Computed values

With ωB97M-V without VV10//ωB97X-D3(BJ), we obtain for gaseous Mo(OMe)3 (name: trimethoxomolybdenum) a permanent dipole moment (PDM) of 2.68 D.

Calculations on polar Pca2₁ HfO₂ with cation-site fractions of 6.25% Al and 6.25% Ta (biaxially strained (0%) (001) film, one Hf₂₈Al₂Ta₂O₆₄ special quasi-random supercell, monodomain state, direction 1 the long axis and direction 3 the polar axis, with P measured from fluorite) with r2SCAN (remark: not checked against measurements) yield a second-order elastic constant C11 of 307 GPa, a second-order elastic constant C22 of 399 GPa, a second-order elastic constant C33 of 405 GPa, a second-order elastic constant C23 of 131 GPa, a second-order elastic constant C13 of 85 GPa and a second-order elastic constant C12 of 114 GPa.